First-principles data

Calculations on the aqueous cleavage of the Ge-O bond of Ge(OH)3-OSiH3 (a cluster model of SiGe's oxide) by NH3 (3 further explicit waters, etchant at 1 mol/L, an alternative to the lowest path found, associative path) with ωB97M-V/C-PCM//B3LYP-D4 (remark: this method missed its lab check) yield a Gibbs energy barrier at 25 °C (largest rise from the reactants or any minimum reached first) of 82.2 kJ/mol.
Calculations on hydrolytic Si–O bond cleavage in the zirconium silicate cluster Si(OH)3-OZr(OH)3 with aqueous H3O⁺ as the acid (associative pathway, 3 additional explicit waters, etchant concentration 1 mol/L) with ωB97M-V/SMD//B3LYP-D4 (remark: this method missed its lab check; includes the metal's uptake of water; the metal may hold too few waters; forms with a further bridge, which can be much lower, were left out) yield an electronic energy of the reactant complex relative to the separated reactants of -148.0 kJ/mol, an electronic energy of the first transition state relative to the separated reactants (Si-O forms) of -81.6 kJ/mol, an electronic energy of the first intermediate relative to the separated reactants (adduct) of -82.9 kJ/mol, an electronic energy of the second transition state relative to the separated reactants (H transfer) of -79.5 kJ/mol, an electronic energy of the second intermediate relative to the separated reactants (adduct) of -100.4 kJ/mol and an electronic energy of the third transition state relative to the separated reactants (Si-O breaks) of -83.8 kJ/mol.
Calculations on the reaction O-H* + Mo(NMe2)4 → O-Mo(NMe2)3* + HNMe2 (Mo(NMe2)4 = tetrakis(dimethylamido)molybdenum) on (0001) surface of β-Si3N4 with 6.0 OH and 6.0 NH groups per square nanometre (supercell area of 1.50 nm²) with r2SCAN+rVV10 (remark: not checked against measurements; the slab has a lower form) yield a reaction energy (from the separated reactants to the separated products) of -0.97 eV.
With r²SCAN, we obtain for Nb (space group Im-3m) (in tension along [110], other stresses relaxed) a transverse strain (along [001], at 1% tensile strain) of 0.0 %, a transverse strain (along [001], at 1.75% tensile strain) of 0.0 % and a transverse strain (along [001], at 2.5% tensile strain) of 0.1 %.
With r²SCAN, we obtain for a free-standing 3.11 nm thick (111) film of Ir (space group Fm-3m) (14 atomic layers, 300 K, current along [10-1]) (remark: not checked against measurements) a ballistic conductance per width (Fermi level shifted by -0.2 eV) of 70.7 G₀/nm, a ballistic conductance per width (Fermi level shifted by -0.1 eV) of 70.1 G₀/nm, a ballistic conductance per width (Fermi level shifted by +0.1 eV) of 70.3 G₀/nm and a ballistic conductance per width (Fermi level shifted by +0.2 eV) of 68.5 G₀/nm.
With r2SCAN on HSE06 geometries, we obtain for the complex formed by a C-on-Si antisite defect and a missing Si atom in 4H-CSi (4H polytype, charge -2, spin 1, on the hexagonal site of Si and the quasi-cubic site of Si, about C1 symmetry, nucleus: C with 3 Si at 1.82 to 1.83 Å, 3.42 Å from the atom with the most spin) (remark: in a test radical the isotropic part was over 25% off the all-electron value) an isotropic ¹³C hyperfine coupling a of 71.5 MHz and an axial ¹³C hyperfine coupling b (A∥ = a + 2b) of 25.3 MHz.
Calculations on a missing O atom in HfO4Si (space group I4_1/amd) (total magnetic moment 1 μB for q = -1 and 0 μB for q = -2) with r²SCAN (remark: one charge is never the lowest (negative U); the spin is unsure; a lower electronic state was found; such values missed their lab check) yield an emission width at 0 K (hole capture at charge -2) of 0.50 eV.
Calculations on an O atom (bonded to 1 In and 3 Zn; to 1 In, 1 Ga and 2 Zn without the defect; 2.88 Å from the defect) at an O vacancy holding one H (charge -1; as H on metal; the missing O was bonded to 1 In, 1 Ga and 1 Zn; nearest metals Zn at 1.9 Å, In at 2.2 Å, Ga at 2.4 Å, Ga at 3.0 Å and Ga at 3.4 Å) in amorphous mixed oxide of indium, gallium and zinc in the atomic proportions 2:1:1 with r²SCAN (remark: not checked against measurements; a learned potential made the glass; metals trap two of the electrons, and in HSE06 such forms are almost never as stable as charge +1; includes a lasting rearrangement of the glass; without the cell's charged background, about 0.2 eV higher per unit of positive charge; with the core hole its sign may differ) yield an initial-state O 1s binding-energy shift (relative to its element's mean in the defect-free film) of 0.02 eV and an initial-state O 1s binding-energy shift (relative to the same atom without the defect) of -0.28 eV.
With r²SCAN, we obtain for an isolated 1.29 nm thick (100) slab of AlNi (space group Pm-3m) (9-atomic-layer slab, Al termination on both surfaces, ordered F overlayer adsorbed on the upper one at a coverage of 6.1 atoms/nm²) (remark: not checked against measurements) an adsorption energy per F atom (against ½ F2, negative if bound, without zero-point energy) of -4.87 eV.
With r2SCAN+rVV10, we obtain for (3-aminopropyl)triethoxysilane adsorbed on α-cristobalite SiO2(101) with 2.4 OSiMe3 and 2.4 OH per nm² (intact molecule, surface coverage 0.61 nm^-2) (remark: not checked against measurements; one of several forms of this termination) an adsorption energy (negative if bound) of -1.43 eV.
Calculations on the decomposition of surface-bound N2 to 2 surface-bound nitrogen atoms on the Ru(10-11) facet with rev-vdW-DF2 (remark: this method missed its lab check) yield an activation barrier from the adsorbed reactant of 0.86 eV and an energy of the transition state relative to the gas-phase reactant of -0.08 eV.
Calculations on F in place of one Si atom in the top plane of the Si-terminated C54-TiSi2(111) surface (axes a < b < c, F relaxes off the site) with r2SCAN+rVV10 on rescaled rev-vdW-DF2 geometries (remark: the same calculation in rev-vdW-DF2 missed its lab check on pure metals; the clean surface is partly reconstructed) yield a substitution energy (F taken from gaseous HF minus ½ H2, Si returned to solid Si) of -1.06 eV and a segregation energy (from the like site 4.4 Å deep, negative if this site is favored) of -2.90 eV.
Calculations on the aqueous oxidation of the Ge-Ge bond of GeH2(GeH3)-GeH3 (a cluster model of germanium) by H2SO5 (3 further explicit waters, etchant at 1 mol/L, its parts already together, one-step oxidation) with LC-ωPBE-D3(BJ)/SMD//B3LYP-D4 (remark: this method missed its lab check; the change with temperature is unreliable; B3LYP-D4 and ωB97M-V disagree, so the saddle may be misplaced; ωB97M-V's barriers for Ge and SiGe are far above those from measured etch rates) yield a log10 of the Eyring rate per bond in s⁻¹ (80 °C, 1 mol/L of preassociated etchant) of -13.4 and a log10 of the Eyring rate per bond in s⁻¹ (130 °C, 1 mol/L of preassociated etchant) of -11.2.
Calculations on the gas-phase dissociative electron attachment e⁻ + Mn(MeCp)(CO)2 → Mn(CO)2⁻ + MeCp with r2SCAN-D4//ωB97X-D3(BJ) (remark: not checked against measurements; a ground state's spin is unsure) yield a thermochemical threshold energy at 0 K of 2.79 eV.
With r2SCAN+rVV10, we obtain for Cl-covered Pt(110) at a coverage of 18.4 Cl atoms/nm², starting from the clean surface (cell area 0.87 nm²) (remark: a rebuilt layer, which a real surface needn't reach; from a provisional projection; its electronic state is in doubt; r2SCAN+rVV10's magnetism here may be an artefact) a mean ICOHP of the intact back bonds to Pt before the modification (surface Pt bonded to 1 Cl of the added atoms) of -1.02 eV and a mean ICOHP of the intact back bonds to Pt after the modification (surface Pt bonded to 1 Cl of the added atoms) of -1.18 eV.
Calculations on the aqueous conversion of [WO(HO2)(O2)2(H2O)]⁻ (distorted pentagonal bipyramidal, singlet, ligand bound by 5 O, protonated at O) to [WO(H2O2)(O2)2(OH)]⁻ (pentagonal bipyramidal, singlet, ligand bound by 4 O and 1 OH, protonated at O and coordinated O) (balanced by liquid water; ligand, in any protonation state: peroxide) with ωB97M-V/SMD//B3LYP-D4 with no outer waters (remark: not checked against measurements; a structure keeps a stray imaginary mode) yield a standard Gibbs energy change at 25 °C of 2.4 kJ/mol.
With r2SCAN+rVV10, we obtain for the reaction Si-F + NH3 → Si-NH2 + HF of one molecule with one Si-F bond in amorphous Si36F8O68 representing fluorosilicate glass (SiOF) with 7 at.% F (at one 1.58 Å bond picked as typical, with the attacked Si bonded to F at 1.58, O at 1.60, O at 1.61 and O at 1.61 Å, and the leaving F to 1 Si, in the product) (remark: the glass is a bond-switching model) a distance from the attacked Si to the molecule's N of 1.68 Å.
Calculations on a N vacancy at the 180° domain wall on (10-10) in wurtzite AlN (zigzag inversion domain boundary IDB*, +2% biaxial strain in the basal plane, charge state +1, one defect per 93 Å² of wall area, wall kept planar as it moves) with r2SCAN+rVV10 (remark: not checked against measurements) yield a barrier for the same area of wall without the defect of 2.525 eV.
Calculations on Ta(C2H5)(CH3)3Cl adsorbed on Al-terminated Al3Ta(110) with rev-vdW-DF2 yield a Ta-Cl bond length within the adsorbate of 2.60 Å.
With r²SCAN, we obtain for a Zn atom (bonded to 4 O; 3.02 Å from the defect) at an O vacancy holding two H (charge 0; as two H on metals; the missing O was bonded to 1 In and 3 Zn; nearest metals Zn at 1.8 Å, In at 2.1 Å, Zn at 2.1 Å, Zn at 2.6 Å and Zn at 3.5 Å) in amorphous mixed oxide of indium, gallium and zinc in the atomic proportions 1:1:2 (remark: such values missed their lab check; a learned potential made the glass) a quadrupole coupling C_Q of ⁶⁷Zn of -22.8 MHz and a field-gradient asymmetry η of 0.43.
Calculations on the electron-induced dipolar dissociation of gaseous SiHCl2 into Cl⁻ and SiHCl⁺ with r2SCAN-D4//ωB97X-D3(BJ) (remark: not checked against measurements) yield a thermochemical threshold energy at 0 K of 9.00 eV.
Calculations on [Hf(C3H4O3)(OH)2(H2O)3]⁰(aq) (pentagonal bipyramidal, singlet, ligand bound by 1 alcohol O and 1 carboxyl O; ligand, in any protonation state: L-lactate) with B3LYP-D4/C-PCM with no outer waters yield a highest harmonic wavenumber of 3855 cm-1.
With binary-encounter-Bethe (BEB) theory on Hartree-Fock orbitals with an ωB97M-V threshold, we obtain for gaseous SnMe3(SiH3) (name: trimethyl(silyl)tin) (remark: not checked against measurements) a total electron-impact ionization cross section at 10 eV of 0.177 Å², a total electron-impact ionization cross section at 12 eV of 0.977 Å², a total electron-impact ionization cross section at 15 eV of 2.75 Å², a total electron-impact ionization cross section at 20 eV of 7.13 Å², a total electron-impact ionization cross section at 30 eV of 12.9 Å² and a total electron-impact ionization cross section at 50 eV of 16.9 Å².
Calculations on the gas-phase dissociative electron attachment e⁻ + AsH(CF3) → AsH + CF3⁻ with r2SCAN-D4//ωB97X-D3(BJ) (remark: not checked against measurements) yield a thermochemical threshold energy at 0 K of 0.89 eV.